PBEsol on HSE06 geometries predicts that a N interstitial defect in m-HfO2 (charge +2, spin 1/2, about C1 symmetry, nucleus: Hf with 7 O at 2.03 to 2.43 Å, 3.28 Å from the atom with the most spin) (remark: the isotropic part lacks core polarization) has an isotropic ¹⁷⁷Hf hyperfine coupling a of 13.4 MHz and an axial ¹⁷⁷Hf hyperfine coupling b (A∥ = a + 2b) of 1.45 MHz.
r2SCAN on HSE06 geometries gives a vacant Zr site in HfZrO4 (space group Pc) (polar orthorhombic phase, Hf and Zr in alternate (001) planes, charge -1, spin 1/2, about C1 symmetry, nucleus: Hf with 7 O at 2.02 to 2.24 Å, 4.57 Å from the atom with the most spin) (remark: the state is in doubt; the isotropic part lacks core polarization) an isotropic ¹⁷⁷Hf hyperfine coupling a of 1.28 MHz and an axial ¹⁷⁷Hf hyperfine coupling b (A∥ = a + 2b) of 0.66 MHz.
DD-PBE0 on HSE06 geometries predicts that a P-on-Si substitution in zircon-type HfSiO4 (charge 0, spin 1/2, about C2 symmetry, nucleus: Hf with 8 O at 2.11 to 2.30 Å, 3.01 Å from the atom with the most spin, mean of 2 alike) (remark: this charge is never the stable one; the isotropic part lacks core polarization) has an isotropic ¹⁷⁷Hf hyperfine coupling a of -3.48 MHz and an axial ¹⁷⁷Hf hyperfine coupling b (A∥ = a + 2b) of 0.45 MHz.